{"compound": "monoclinic hafnium oxide", "system": "nitrogen atom occupying an oxygen lattice site, O site, CN = 3 (Hf), d_avg = 2.08 Å, M = 1 μB (q = +4), 0 μB (q = +3), metastable at q = +3", "method": "DD-r2SCAN", "remark": "it has rearranged away from the named sites; one charge is never the lowest (negative U); such values missed their lab check", "vertical emission energy if radiative (electron capture at charge +4) [eV]": 2.62, "vertical photoionization energy (electron release from charge +3) [eV]": 6.32}